Simulation summary

According to r2SCAN+D3, ordered Zr<sub>0.5</sub>Ti<sub>0.5</sub>Se<sub>2</sub> in #10 has a net magnetic moment μ of 0.00 μ_B/atom.
According to r²SCAN, Fe2CoNi in Fm-3m has a net magnetic moment μ of 2.20 μ_B/atom.
According to r²SCAN, BAsO<sub>3</sub> in #7 has a net magnetic moment μ of 0.00 μ_B/atom.
According to r²SCAN, Co2FeAl in Fm-3m has a net magnetic moment μ of 1.25 μ_B/atom. Measurements on Co2FeAl (Fm-3m) find a saturation moment per atom of 1.32 μB (L2_1, 4 K).